First-principles data

crystal & case & method & remark & result \\
\hline
gas-phase reaction YCp2(SMe) → YCp2 + SMe & - & CCSD(T)//PBE0-D3(BJ) & not checked against measurements; the program warned about an electronic state & reaction enthalpy for bond cleavage at 298 K 385.0 kJ/mol \\
gas-phase reaction Mo(EtCp)(CO)2(NO) → Mo(EtCp)(CO)2 + NO & - & r²SCAN-D4//PBE0-D3(BJ) & not checked against measurements; a ground state's spin is unsure & reaction enthalpy for bond cleavage at 298 K 369.3 kJ/mol \\
the gas-phase reaction SbCl2(OMe) → SbCl2 + OMe & - & PBE0-D3(BJ) & not checked against measurements & reaction enthalpy for bond cleavage at 298 K 286.1 kJ/mol; ΔrS(298 K, 1 bar) 167 J/(mol K) \\
the gas-phase reaction Mo(NtBu)2(Me-amd)2 → Mo(NtBu)2(Me-amd) + Me-amd & Me-amd: N,N'-dimethylacetamidinato & r²SCAN-D4//PBE0-D3(BJ) & not checked against measurements & reaction enthalpy for bond cleavage at 298 K 278.7 kJ/mol \\
the gas-phase reaction Hf(MeCp)(NEtMe)3 → Hf(MeCp)(NEtMe)2 + NEtMe & - & ωB97M(2)//PBE0-D3(BJ) & not checked against measurements & reaction enthalpy for bond cleavage at 298 K 383.9 kJ/mol \\
gas-phase reaction InMe → In + Me & - & CCSD(T)//PBE0-D3(BJ) & not checked against measurements; spin-orbit coupling is treated only roughly & reaction enthalpy for bond cleavage at 298 K 213.7 kJ/mol \\
the gas-phase reaction InMe2(Me-amd) → InMe(Me-amd) + Me & Me-amd: N,N'-dimethylacetamidinato & CCSD(T)//PBE0-D3(BJ) & not checked against measurements & reaction enthalpy for bond cleavage at 298 K 273.1 kJ/mol \\
gas-phase reaction Ir(Me-amd)(C2H4)2 → Ir(C2H4)2 + Me-amd & Me-amd: N,N'-dimethylacetamidinato & PBE0-D3(BJ) & not checked against measurements & reaction enthalpy for bond cleavage at 298 K 324.6 kJ/mol; ΔrS(298 K, 1 bar) 190 J/(mol K) \\
gas-phase reaction MnCl3 → MnCl2 + Cl & - & PBE0-D3(BJ) & - & reaction enthalpy for bond cleavage at 298 K 172.3 kJ/mol; ΔrS(298 K, 1 bar) 107 J/(mol K) \\
gas-phase reaction WCl5(NH3) → WCl5 + NH3 & - & PBE0-D3(BJ) & this method missed its lab check; spin-orbit coupling is treated only roughly & reaction enthalpy for bond cleavage at 298 K 114.2 kJ/mol; ΔrS(298 K, 1 bar) 133 J/(mol K) \\
gas-phase reaction ReO3Et → ReO3 + Et & - & ωB97M-V//PBE0-D3(BJ) & - & reaction enthalpy for bond cleavage at 298 K 320.2 kJ/mol; Δ_rG (298 K, 1 bar) 264 kJ/mol; Δ_rG (500 K, 1 bar) 226 kJ/mol; Δ_rG (700 K, 1 bar) 188 kJ/mol \\
gas-phase reaction Zr(NMe2)3(OPh) → Zr(NMe2)3 + OPh & - & ωB97M-V//PBE0-D3(BJ) & not checked against measurements & reaction enthalpy for bond cleavage at 298 K 427.5 kJ/mol; Δ_rG (298 K, 1 bar) 378 kJ/mol; Δ_rG (500 K, 1 bar) 341 kJ/mol; Δ_rG (700 K, 1 bar) 304 kJ/mol \\
gas-phase reaction ZnMe2(PMe3) → ZnMe2 + PMe3 & - & PBE0-D3(BJ) & not checked against measurements & reaction enthalpy for bond cleavage at 298 K 31.1 kJ/mol; ΔrS(298 K, 1 bar) 121 J/(mol K) \\
the gas-phase reaction Bi(NHMe)3 → Bi(NHMe)2 + NHMe & - & r²SCAN-D4//PBE0-D3(BJ) & not checked against measurements & reaction enthalpy for bond cleavage at 298 K 197.5 kJ/mol \\
gas-phase reaction GaH2(NEtMe) → GaH(NEtMe) + H & - & CCSD(T)//PBE0-D3(BJ) & not checked against measurements & reaction enthalpy for bond cleavage at 298 K 347.3 kJ/mol \\
gas-phase reaction ZnCpCl → ZnCl + Cp & - & CCSD(T)//PBE0-D3(BJ) & not checked against measurements & reaction enthalpy for bond cleavage at 298 K 320.2 kJ/mol \\
gas-phase reaction GaCl2(OMe) → GaCl2 + OMe & - & ωB97M-V//PBE0-D3(BJ) & not checked against measurements & reaction enthalpy for bond cleavage at 298 K 347.4 kJ/mol; Δ_rG (298 K, 1 bar) 299 kJ/mol; Δ_rG (500 K, 1 bar) 264 kJ/mol; Δ_rG (700 K, 1 bar) 230 kJ/mol \\
gas-phase reaction ZrCl4(OMe2) → ZrCl4 + Me2O & - & r²SCAN-D4//PBE0-D3(BJ) & not checked against measurements & reaction enthalpy for bond cleavage at 298 K 65.7 kJ/mol \\
the gas-phase reaction WCl3 → WCl2 + Cl & - & ωB97M(2)//PBE0-D3(BJ) & a ground state's spin is unsure & reaction enthalpy for bond cleavage at 298 K 429.0 kJ/mol \\
gas-phase reaction Fe(triaz)3 → Fe(triaz)2 + triaz & triaz: 1,3-diisopropyltriazenido & ωB97M-V//PBE0-D3(BJ) & not checked against measurements; the functionals disagree widely; a ground state's spin is unsure & reaction enthalpy for bond cleavage at 298 K 190.2 kJ/mol; Δ_rG (298 K, 1 bar) 98 kJ/mol; Δ_rG (500 K, 1 bar) 36 kJ/mol; Δ_rG (700 K, 1 bar) -24 kJ/mol \\
the gas-phase reaction InBr3(NMe3) → InBr3 + NMe3 & - & CCSD(T)//PBE0-D3(BJ) & - & reaction enthalpy for bond cleavage at 298 K 150.0 kJ/mol \\
gas-phase reaction ZrCl2(OH)2 → ZrCl(OH)2 + Cl & - & CCSD(T)//PBE0-D3(BJ) & not checked against measurements & reaction enthalpy for bond cleavage at 298 K 483.5 kJ/mol \\
gas-phase reaction La(NCO)3 → La(NCO)2 + NCO & - & ωB97M-V//PBE0-D3(BJ) & not checked against measurements & reaction enthalpy for bond cleavage at 298 K 511.4 kJ/mol; Δ_rG (298 K, 1 bar) 464 kJ/mol; Δ_rG (500 K, 1 bar) 429 kJ/mol; Δ_rG (700 K, 1 bar) 395 kJ/mol \\
gas-phase reaction WCl5Br → WCl5 + Br & - & ωB97M(2)//PBE0-D3(BJ) & spin-orbit coupling is treated only roughly & reaction enthalpy for bond cleavage at 298 K 143.0 kJ/mol \\
the gas-phase reaction Hf(OMe)4(PH3) → Hf(OMe)4 + PH3 & - & ωB97M-V//PBE0-D3(BJ) & not checked against measurements & reaction enthalpy for bond cleavage at 298 K 11.8 kJ/mol; Δ_rG (298 K, 1 bar) -22 kJ/mol; Δ_rG (500 K, 1 bar) -47 kJ/mol; Δ_rG (700 K, 1 bar) -70 kJ/mol \\
gas-phase reaction Pt(CO)3(CNMe) → Pt(CO)2(CNMe) + CO & CNMe: methyl isocyanide & ωB97M(2)//PBE0-D3(BJ) & not checked against measurements & reaction enthalpy for bond cleavage at 298 K 58.5 kJ/mol \\
gas-phase reaction Zr(OH)(OMe)3 → Zr(OH)(OMe)2 + OMe & - & r²SCAN-D4//PBE0-D3(BJ) & not checked against measurements & reaction enthalpy for bond cleavage at 298 K 443.9 kJ/mol \\
the gas-phase reaction BMe → B + Me & - & ωB97M(2)//PBE0-D3(BJ) & not checked against measurements & reaction enthalpy for bond cleavage at 298 K 391.9 kJ/mol \\
gas-phase reaction MoO2Cl2(thf) → MoO2Cl2 + THF & thf: tetrahydrofuran & PBE0-D3(BJ) & this method missed its lab check & reaction enthalpy for bond cleavage at 298 K 46.8 kJ/mol; ΔrS(298 K, 1 bar) 163 J/(mol K) \\
gas-phase reaction Zn(CH2SiMe3)Cl → ZnCl + CH2SiMe3 & - & PBE0-D3(BJ) & the same calculation in ωB97M-V missed its lab check & reaction enthalpy for bond cleavage at 298 K 305.4 kJ/mol; ΔrS(298 K, 1 bar) 179 J/(mol K) \\
gas-phase reaction AlH3(NMe3) → AlH2(NMe3) + H & - & ωB97M(2)//PBE0-D3(BJ) & not checked against measurements & reaction enthalpy for bond cleavage at 298 K 373.2 kJ/mol \\
gas-phase reaction RuCl3 → RuCl2 + Cl & - & PBE0-D3(BJ) & not checked against measurements; spin-orbit coupling is treated only roughly & reaction enthalpy for bond cleavage at 298 K 242.4 kJ/mol; ΔrS(298 K, 1 bar) 103 J/(mol K) \\